We ran r²SCAN+D3(BJ)-ATM+SOC on CuCaO2 (P4/mmm) and found that its density of states within about 0.4 eV of the Fermi level is 0.171 states/eV per atom. We ran r²SCAN+D3(BJ) on a (10-11)-oriented GaAg2Ca4 surface (R-3m) (4.4 Å film) and found that its theoretical band gap is 0.00 eV.